First-principles data

Compound  Space group  System  Method  Result  experiment
monoclinic Ga2SiI8  C2/m, monoclinic  -  r2SCAN+rVV10  shallow-donor binding energy in the hydrogenic effective-mass approximation 154.62 meV; hydrogenic donor radius 5.7 angstrom; static relative permittivity ε_r screening a point charge 8.8  -
palmierite-type Ba3(PO4)2  -  -  HSE06 hybrid DFT  computed smallest direct band-gap energy E_g,dir 7.03 eV  -
cubic Sc4GeSe3  Pm-3m, cubic  neutral point defect V_Sc, Sc-rich  r2SCAN+rVV10  formation energy 0.81 eV  -
orthorhombic Ga10Si2O19  Cmc2_1, orthorhombic  -  HSE06 hybrid DFT  magnetization M 0.00 μB per atom  -
AgGe2Te3  Immm  (103) surface  BEEF-vdW, on RPBE's structures  adsorption energy ΔE_O calculated with the BEEF-vdW functional 1.08 eV  -
cubic Ni3Ga  Pm-3m, cubic  -  r2SCAN meta-GGA  magnetization M 0.24 μB per atom  Ni3Ga (Pm-3m): saturation moment per atom 0.029 μB (doped with 0.1 at.% Fe; printed per Fe atom, magnetization)
SrCuGa  P213  -  r2SCAN+rVV10  volume per atom 23.2 Å^3/atom  -
cubic Bi12SiO20  I23, cubic  -  HSE06 hybrid DFT  computed smallest direct band-gap energy E_g,dir 3.92 eV  -